We ran phonons at Γ and the response to a field (r2SCAN+rVV10) on orthorhombic ZnAs and found that its total (electronic + ionic) dielectric constant passed to AMSET is 22.6 and its effective polar optical phonon energy ħω_po is 20 meV.
When orthorhombic Y2TeSe2 (space group Immm, orthorhombic) is calculated with phonons at Γ and the response to a field (r2SCAN), the total (electronic + ionic) dielectric constant passed to AMSET is 14.4 and the effective polar optical phonon energy ħω_po is 26 meV.
When 10H-SiC (space group P3m1) is calculated with phonons at Γ and the response to a field (r2SCAN), the total (electronic + ionic) dielectric constant passed to AMSET is 9.9 and the effective polar optical phonon energy ħω_po is 121 meV.
We ran phonons at Γ and the response to a field (r2SCAN) on rock salt BaTe (space group Fm-3m, cubic) and found that its total (electronic + ionic) dielectric constant passed to AMSET is 11.5 and its effective polar optical phonon energy ħω_po is 17 meV.
We ran phonons at Γ and the response to a field (r2SCAN) on tetragonal ordered In0.75Al0.25P (space group I-42m, tetragonal) (temperature: 900, bands: hse06, carriers: electrons, doping: 19) and found that its total (electronic + ionic) dielectric constant passed to AMSET is 11.7 and its effective polar optical phonon energy ħω_po is 42 meV.
When Zn2PN3 (space group Cmc21) is calculated with phonons at Γ and the response to a field (r2SCAN), the total (electronic + ionic) dielectric constant passed to AMSET is 10.4 and the effective polar optical phonon energy ħω_po is 79 meV.
When rhombohedral hafnium tin oxide (HfSnO3) (space group R-3, rhombohedral) is calculated with phonons at Γ and the response to a field (r2SCAN+rVV10), the total (electronic + ionic) dielectric constant passed to AMSET is 14.1 and the effective polar optical phonon energy ħω_po is 69 meV.
We ran phonons at Γ and the response to a field (r2SCAN) on CuZn2InSe4 (space group I-42m) and found that its total (electronic + ionic) dielectric constant passed to AMSET is 11.1 and its effective polar optical phonon energy ħω_po is 27 meV.
We ran phonons at Γ and the response to a field (r2SCAN+rVV10) on Ba3BiN (space group P63/mmc) and found that its total (electronic + ionic) dielectric constant passed to AMSET is 32.0 and its effective polar optical phonon energy ħω_po is 22 meV.
We ran phonons at Γ and the response to a field (r2SCAN+rVV10) on cubic ordered Cd0.25Zn0.75Te (space group P-43m, cubic) and found that its total (electronic + ionic) dielectric constant passed to AMSET is 10.5 and its effective polar optical phonon energy ħω_po is 24 meV.
We ran phonons at Γ and the response to a field (r2SCAN+rVV10) on ZnBeTe2 (space group I-42d) (temperature: 600, bands: hse06, carriers: electrons, doping: 19) and found that its total (electronic + ionic) dielectric constant passed to AMSET is 9.4 and its effective polar optical phonon energy ħω_po is 31 meV.
We ran phonons at Γ and the response to a field (r2SCAN) on trigonal barium zinc oxide (BaZnO2) (space group P3121, trigonal) and found that its total (electronic + ionic) dielectric constant passed to AMSET is 13.6 and its effective polar optical phonon energy ħω_po is 49 meV.
When orthorhombic magnesium zinc telluride (MgZn2Te3) (space group Imm2, orthorhombic) is calculated with phonons at Γ and the response to a field (r2SCAN+rVV10), the total (electronic + ionic) dielectric constant passed to AMSET is 9.2 and the effective polar optical phonon energy ħω_po is 28 meV.
When wurtzite CdS (space group P63mc) (temperature: 900, bands: hse06, carriers: holes, doping: 19) is calculated with phonons at Γ and the response to a field (r2SCAN+rVV10), the total (electronic + ionic) dielectric constant passed to AMSET is 8.7 and the effective polar optical phonon energy ħω_po is 37 meV.
We ran phonons at Γ and the response to a field (r2SCAN) on rhombohedral scandium oxide (Sc2O3) (space group R-3c, rhombohedral) and found that its total (electronic + ionic) dielectric constant passed to AMSET is 19.0 and its effective polar optical phonon energy ħω_po is 86 meV.
When monoclinic Cd2K3SbO6 (space group C2/m, monoclinic) (temperature: 300, bands: hse06, carriers: electrons, doping: 19) is calculated with phonons at Γ and the response to a field (r2SCAN), the total (electronic + ionic) dielectric constant passed to AMSET is 10.1 and the effective polar optical phonon energy ħω_po is 50 meV.
When tetragonal BeAg2SiTe4 (space group I-4, tetragonal) is calculated with phonons at Γ and the response to a field (r2SCAN), the total (electronic + ionic) dielectric constant passed to AMSET is 10.7 and the effective polar optical phonon energy ħω_po is 24 meV.
We ran phonons at Γ and the response to a field (r2SCAN) on monoclinic rubidium magnesium sulfide (Rb2Mg2S3) (space group C2/m, monoclinic) and found that its total (electronic + ionic) dielectric constant passed to AMSET is 9.0 and its effective polar optical phonon energy ħω_po is 23 meV.
We ran phonons at Γ and the response to a field (r2SCAN) on tetragonal silver mercury aluminum telluride (AgHg2AlTe4) (space group I-42m, tetragonal) (temperature: 300, bands: hse06, carriers: electrons, doping: 19) and found that its total (electronic + ionic) dielectric constant passed to AMSET is 17.5 and its effective polar optical phonon energy ħω_po is 10 meV.
We ran phonons at Γ and the response to a field (r2SCAN+rVV10) on tetragonal silver copper indium telluride (Ag3CuIn4Te8) (space group P-4, tetragonal) and found that its total (electronic + ionic) dielectric constant passed to AMSET is 12.8 and its effective polar optical phonon energy ħω_po is 20 meV.
We ran phonons at Γ and the response to a field (r2SCAN+rVV10) on orthorhombic magnesium zinc sulfide (Mg2ZnS3) (space group Cmc21, orthorhombic) (temperature: 600, bands: hse06, carriers: electrons, doping: 19) and found that its total (electronic + ionic) dielectric constant passed to AMSET is 6.9 and its effective polar optical phonon energy ħω_po is 49 meV.
We ran phonons at Γ and the response to a field (r2SCAN+rVV10) on rhombohedral AlCdSbTe (space group R3m, rhombohedral) (temperature: 900, carriers: electrons, doping: 19) and found that its total (electronic + ionic) dielectric constant passed to AMSET is 11.2 and its effective polar optical phonon energy ħω_po is 23 meV.
We ran phonons at Γ and the response to a field (r2SCAN) on orthorhombic mercury zinc sulfide (Hg2ZnS3) (space group Cmc21, orthorhombic) (temperature: 300, bands: hse06, carriers: electrons, doping: 18) and found that its total (electronic + ionic) dielectric constant passed to AMSET is 15.5 and its effective polar optical phonon energy ħω_po is 25 meV.
We ran phonons at Γ and the response to a field (r2SCAN) on orthorhombic lanthanum zinc oxide (La2ZnO4) (space group Pnma, orthorhombic) and found that its total (electronic + ionic) dielectric constant passed to AMSET is 14.7 and its effective polar optical phonon energy ħω_po is 57 meV.